Computed values

With HSE06-D3(BJ)//r²SCAN+rVV10, we obtain for the reaction Sn(acac)3* + F* + Hacac(g) → Sn(acac)4* + HF(g) at a top Sn atom (originally bonded to 5 O and 1 F) on fluorinated (110) face of rutile-phase SnO2 carrying 9.3 fluorine atoms per square nanometer (surface unit cell of 1.29 nm²) (remark: not checked against measurements; a state may be metastable; crowded by its periodic images; sensitive to the slab's thickness) a reaction energy of the ligand's uptake of 1.24 eV.
With r²SCAN+rVV10, we obtain for a shorted HfO2-based FeCAP (Pca21 phase, (001) orientation) with NiSi2(001) electrodes terminated by silicon (8 cation planes thick, fluorite-type NiSi2 strained to fit the film, abrupt single-domain model, polarization counted from cubic fluorite, at the interface that the polarization points toward) (remark: not checked against measurements; the electrode is strained by up to 6.7%; an electrode reconstructed) a number of contacts from film O to electrode Si, normalized by interface area of 7.6 per nm², a closest O(film)···Si(electrode) contact of 1.74 Å, a mean interfacial bond length between film O and electrode Si of 1.74 Å, a number of contacts from film Hf to electrode Si, normalized by interface area of 30.6 per nm², a closest Hf(film)···Si(electrode) contact of 2.77 Å and a mean interfacial bond length between film Hf and electrode Si of 2.90 Å.
Calculations on C_{i} in zinc-blende SiGe (an ordered alloy, charge -1, spin 1/2, about Cs symmetry, nucleus: Ge with 4 Si at 2.42 to 2.51 Å, 3.45 Å from the atom with the most spin) with PBEsol on HSE06 geometries yield a site spin magnetisation (Voronoi-cell integration) of 0.032 electrons.
Calculations on the dissociation of adsorbed SiF2CH3 into adsorbed CH3 and SiF2 on the Si-terminated TaSi2(10-12) surface with RPBE//rev-vdW-DF2 yield an activation energy (Ea) relative to the adsorbed reactant state of 0.78 eV.